Computed values

Crystal, System, Functional, Remark, Oxygen-17 quadrupolar coupling C_Q [MHz]
non-crystalline InGaZnO4 formed by cooling at 3 kelvin per picosecond, "O atom (bonded to 2 Ga and 1 Zn at 1.81 to 1.95 Å), defect-free, quenched sample 1", r2SCAN with semicore states, such values missed their lab check; a learned potential made the glass, 4.77